DFT results

Q: What does HSE06 give for the (110) surface plane of GeMg4Rh5 (P4/mmm) (4.3 Å slab) (remark: doubtful: it includes the strain energy of another functional's geometry)?
A: The specific surface energy is 1.65 J/m2.

Q: What does SevenNet-l3i5 (machine-learned potential) give for the (001) surface of Ti4GaS8 (F-43m) (14.8 Å film)?
A: The specific surface energy is 0.22 J/m2.

Task: estimate the mBEEF result for the (010) surface of CsRbO2Cl (Cm) (4.9 Å film) (remark: doubtful: it includes the strain energy of another functional's geometry).
Answer: specific surface energy 0.21 J/m2

Q: What does HSE06 give for the (100) surface plane of Ga2Pd7Sc (I4/mmm) (6.0 Å slab) (remark: doubtful: it includes the strain energy of another functional's geometry)?
A: The specific surface energy is 1.50 J/m2.

Task: estimate the LDA result for the (110) surface plane of AsCoO4 (Imma) (8.0 Å slab) (remark: doubtful: it includes the strain energy of another functional's geometry).
Answer: specific surface energy 1.27 J/m2

Q: What does r2SCAN give for the (10-11) surface plane of NiPd2Sn4 (R-3m) (3.6 Å slab)?
A: The specific surface energy is 0.81 J/m2.

Q: What does PBEsol give for the (11-20) surface plane of Ge4NiPt2 (R-3m) (7.8 Å slab)?
A: The specific surface energy is 1.13 J/m2.

Q: What does LDA give for the (11-20) surface plane of AsNaRb2 (P6_3/mmc) (10.8 Å slab) (remark: doubtful: it includes the strain energy of another functional's geometry)?
A: The specific surface energy is 0.34 J/m2.

Q: What does r²SCAN+rVV10 give for the (100) surface plane of Pb5Se2Te3 (I4/mmm) (8.9 Å slab) (remark: doubtful: it includes the strain energy of another functional's geometry)?
A: The specific surface energy is 0.40 J/m2.

Task: estimate the HSE06 result for the (100) surface plane of CMoN2Nb3 (Immm) (10.9 Å slab) (remark: doubtful: it includes the strain energy of another functional's geometry).
Answer: specific surface energy 1.76 J/m2

Task: estimate the r2SCAN result for the (11-20) surface plane of Hf2InN (R3m) (4.8 Å slab).
Answer: specific surface energy 1.78 J/m2

Q: What does PET-OMat-S (machine-learned potential) give for the (100) surface of Cu2InFeSe4 (I-42m) (14.1 Å film)?
A: The specific surface energy is 0.55 J/m2.

Task: estimate the BEEF-vdW result for the (10-10) surface plane of heterogenite-3R (CoHO2) (8.2 Å slab) (remark: doubtful: it includes the strain energy of another functional's geometry).
Answer: specific surface energy 2.13 J/m2

Q: What does vdW-DF-cx give for the (110) surface of Co2NiCu2 (I4mm) (5.2 Å film) (remark: doubtful: it includes the strain energy of another functional's geometry)?
A: The specific surface energy is 2.87 J/m2.

Q: What does PBEsol give for the (11-20) surface plane of AuBa4Rh2Zn (P-6m2) (6.8 Å slab)?
A: The specific surface energy is 0.61 J/m2.

Task: estimate the PBEsol result for the (010) surface plane of NaO3 (Imm2) (16.2 Å slab).
Answer: specific surface energy 0.50 J/m2

Task: estimate the HSE06 result for the (10-10) surface plane of AlCuZr (P-62m) (17.0 Å slab) (remark: doubtful: it includes the strain energy of another functional's geometry).
Answer: specific surface energy 2.19 J/m2

Q: What does HSE06 give for the (001) surface plane of Al2Pt8Rh (C2/m) (17.7 Å slab) (remark: doubtful: it includes the strain energy of another functional's geometry)?
A: The specific surface energy is 1.90 J/m2.

Q: What does HISS give for the (100) surface plane of OSc2Sn2Ti2 (I4/mmm) (8.2 Å slab) (remark: doubtful: it includes the strain energy of another functional's geometry)?
A: The specific surface energy is 1.42 J/m2.

Task: estimate the r2SCAN result for the (11-20) surface plane of MoN2Nb (P6_3/mmc) (4.3 Å slab).
Answer: specific surface energy 2.86 J/m2

Q: What does HSE06 give for the (100) surface of AgCu7 (I4/mmm) (3.7 Å film) (remark: doubtful: it includes the strain energy of another functional's geometry)?
A: The specific surface energy is 1.26 J/m2.

Q: What does optB88-vdW give for the (010) surface plane of Al6Cu5Rh (Cmmm) (6.3 Å slab) (remark: doubtful: it includes the strain energy of another functional's geometry)?
A: The specific surface energy is 1.03 J/m2.

Task: estimate the r2SCAN result for the (100) surface plane of Ba2CrFO3 (P4/nmm) (3.9 Å slab).
Answer: specific surface energy 0.83 J/m2

Q: What does PET-MAD-S 1.6 (machine-learned potential) give for the (100) surface plane of AlGa3Zr3 (C2/m) (9.7 Å slab)?
A: The specific surface energy is 1.76 J/m2.